Calculated properties

HISS gives an interstitial H atom (H_i) in monoclinic HfO2 (N↑ − N↓ equivalent to 0 μB at q = +1 and 1 μB at q = 0, higher-lying local minimum at q = 0) (remark: one charge is never the lowest (negative U); this method missed its lab check) a donor level (1+/0) above Ev of 6.23 eV and a donor level (1+/0) below Ec of 0.35 eV.
HSE06 hybrid DFT gives an interstitial Au atom (Au_i) in 4H-SiC (P63mc) (N↑ − N↓ equivalent to 0 μB at q = +1 and 1 μB at q = 0, higher-lying local minimum at q = +1) (remark: one charge is never the lowest (negative U)) a donor level (1+/0) above Ev of 2.00 eV and a donor level (1+/0) below Ec of 1.14 eV.
r²SCAN+rVV10 + spin-orbit coupling predicts that an in-plane S divacancy in free-standing monolayer 2H-WS2 (remark: such values missed their lab check) has an acceptor level (0/1−) above Ev of 1.43 eV, an acceptor level (0/1−) below Ec of 0.28 eV and a vacuum-referenced (0/-1) charge transition level of -4.29 eV.
r2SCAN meta-GGA gives the N vacancy neighboring a Mg dopant on a Si site (V_N–Mg_Si) in beta-Si3N4 (charge-state-specific ground-state geometry) (remark: not checked against measurements) a transition level (1+/1−) above Ev of 0.67 eV, a dε(+1/-1)/dP, referenced to the VBM of -23 meV/GPa and a d(EC − ET)/dp, +1/-1 level of 37 meV/GPa.
HSE06 hybrid DFT predicts that a La dopant on a Mo site (La_Mo) in 3R-MoS2 (remark: the carriers may be the host's own; may be too deep; less sure for a partly filled d or f shell; a lower state may be missing; not checked against measurements) has an acceptor level (0/1−) above Ev of 0.12 eV, an acceptor level (0/1−) below Ec of 1.22 eV, a double acceptor level (1−/2−) above Ev of 0.60 eV and a double acceptor level (1−/2−) below Ec of 0.74 eV.
DD-r²SCAN predicts that a vacancy of O next to a vacancy of Zr in HfZrO4 (Pc) (an ordered alloy, in its lowest form at each charge) (remark: not checked against measurements) has a triple acceptor level (2−/3−) above Ev of 5.37 eV, a dε(-2/-3)/dP, referenced to the VBM of 5 meV/GPa and a d(EC − ET)/dp, -2/-3 level of 8 meV/GPa.